elemental rhodium, (111) surface slab, ca. 11 Å thick | GGA-PBEsol | density of electronic states g(E) within roughly 0.2 eV on either side of the Fermi level 1.538 states/eV per atom
TiWSi4 (F222), (110) surface, 4.1 Å film | GGA-PBE | density of electronic states g(E) within roughly 0.2 eV on either side of the Fermi level 0.604 states/eV per atom